Computed values

compound  case  functional  d(In-O) of the new bond, product [Å]
hydroxylated β-Ga2O3(010) surface (5.8 terminal OH nm⁻², 5.8 bridging OH nm⁻²)  reaction O-InCl2* + H2O → O-InCl(OH)* + HCl (co-reactant's ligand exchange; following O-H* + InCl3 → O-InCl2* + HCl; the grafted In is bonded to one O and two OH of the surface), 1.37 nm² simulation cell  r²SCAN+rVV10  2.12